DFT results

MgZn5Se6 in P3m1, #156 by MACE-MPA-0+D3(BJ) (machine-learned potential) => Voigt–Reuss–Hill shear modulus 23.18 GPa, Young's modulus (Voigt–Reuss–Hill average) 61.90 GPa, elastic stiffness c11 95.21 GPa, elastic stiffness c12 51.26 GPa, elastic stiffness c13 38.54 GPa, elastic stiffness c33 116.6 GPa
GaAl2BAs4 in R3m, #160 by PET-OMat-S (machine-learned potential) => Voigt–Reuss–Hill shear modulus 42.66 GPa, Young's modulus (Voigt–Reuss–Hill average) 106.6 GPa, elastic stiffness c11 126.3 GPa, elastic stiffness c12 41.81 GPa, elastic stiffness c13 35.84 GPa, elastic stiffness c33 161.4 GPa
Ag3AlIn2Te6 in C2, #5 by SevenNet-0 (machine-learned potential) => Voigt–Reuss–Hill shear modulus 10.54 GPa, Young's modulus (Voigt–Reuss–Hill average) 28.84 GPa, Voigt-Reuss-Hill Poisson ratio ν_VRH 0.368, aggregate compressional wave velocity VP 3.036 km/s, isotropic aggregate VS 1.387 km/s, θD from elastic constants 143.7 K
MoNb5N6 in P-62m, #189 by PET-OMat-S (machine-learned potential) => Voigt–Reuss–Hill shear modulus 177.5 GPa, Young's modulus (Voigt–Reuss–Hill average) 451.3 GPa, elastic stiffness c11 543.3 GPa, elastic stiffness c12 232.0 GPa, elastic stiffness c13 201.3 GPa, elastic stiffness c33 604.9 GPa